DFT results

With r2SCAN meta-GGA, we obtain for iridium replacing indium (IrIn) in wurtzite InN a nearest-neighbour Ir–N distance, charge state +3 of 1.91 Å, an off-center displacement of Ir (charge state +3) of 0.03 Å, a nearest-neighbour Ir–N distance, charge state +2 of 1.95 Å and an off-center displacement of Ir (charge state +2) of 0.04 Å.